Formula; Symmetry; Functional; Result
ZrMo₂NbN₄; P4/mmm; DFT (PBEsol); "density of states N(E) averaged over approximately EF ± 0.2 eV 0.633 states/eV per atom; Hill-averaged shear modulus GH 88.25 GPa; Young's modulus (Voigt–Reuss–Hill average) 242.7 GPa; C11 465.7 GPa; C12 365.5 GPa; C13 140.3 GPa"
HfTeH₂; R3m; HSE06 hybrid DFT; cell volume per atom 13.7 Å³ per atom